DFT results

Zn at the (10-12)[1-210] symmetric tilt grain boundary of hcp Ru, most stable site, one solute atom per 0.69 nm² | r2SCAN | solute-to-nearest-Ru distance for the Zn solute: 2.55 Å | Zn solute charge from Bader analysis: 0.27 e | Zn solute Voronoi volume: 13.0 Å^3